Calculations on the gas-phase ligand exchange Mo(CH2CHCH2)Cp(CO)2 + Si2H6 → MoHCp(CO)2 + CH2CHCH2SiH2SiH3 with transition-state theory with Eckart tunneling on ωB97M-V//ωB97X-D3(BJ) (remark: not checked against measurements) yield a log10(k_∞/cm³ molecule⁻¹ s⁻¹) at 100 °C of -37.9, a log10(k_∞/cm³ molecule⁻¹ s⁻¹) at 200 °C of -33.1, a log10(k_∞/cm³ molecule⁻¹ s⁻¹) at 300 °C of -29.9 and a log10(k_∞/cm³ molecule⁻¹ s⁻¹) at 400 °C of -27.7.

Calculations on the reaction HfCl4 → HfCl3* + Cl* at a full inhibitor layer of butanethiol (bound by BuSH + OH* → C4H9S* + H2O; 5.2 per nm²), less one molecule per cell, on amorphous InGaZnO4 with 6.9 OH per nm² (1.16 nm² cell) with rev-vdW-DF2//r²SCAN+rVV10 (remark: not checked against measurements; one patch of a glass that a learned potential made; the slab has a lower form) yield a reaction energy to the adsorbed products, relative to the separated reactants of -1.67 eV.

With ωB97M-V//r²SCAN+rVV10 with a CCSD(T) cluster correction, we obtain for the reaction O-H* + SiMe2(NMe2)2 → O-SiMe2(NMe2)* + HNMe2 (first ligand exchange) on SiO2(101) surface (α-cristobalite) bearing 4.9 OH/nm² as single silanols (surface cell area 1.63 nm²) (remark: r2SCAN+rVV10 missed its lab check on barriers; a higher saddle may lie on the way; the by-product is still bonded) a reverse activation barrier measured from the adsorbed final state of 0.01 eV.

Calculations on gaseous Bi(NMe2) (name: (dimethylamido)bismuth) with B2GP-PLYP-D3(BJ)//ωB97X-D3(BJ) (remark: the singlet is spin-contaminated, so the true gap may differ much; a ground state's spin is unsure) yield a ΔE_elec(singlet − triplet) of 0.17 eV.